Calculations on TaNbP2 (Cm) with PET-OMat-S (machine-learned potential) yield a lowest optical phonon at the zone centre (negative if imaginary) of 133.4 cm⁻¹.
Calculations on rhombohedral Pb1 S1 Sn1 Te1 (R3m, no. 160) with PBEsol yield a lowest optical phonon at the zone centre (negative if imaginary) of 35.36 cm⁻¹.